{"compound": "alpha-quartz SiO2", "space_group": "P3221", "system": "C on O's site next to interstitial K, in its lowest form at each charge", "method": "r²SCAN", "remark": "not checked against measurements", "lowest eigenvalue of the elastic dipole tensor in charge state -1, with the Fermi level at the VBM (positive for lattice expansion) [eV]": 5.2, "intermediate principal double-force moment of the defect (elastic dipole, positive = expansive), charge -1, Fermi level at the top of the valence band [eV]": 5.8, "largest elastic dipole eigenvalue at charge -1, Fermi energy at the valence-band maximum (positive if the lattice expands) [eV]": 11.3}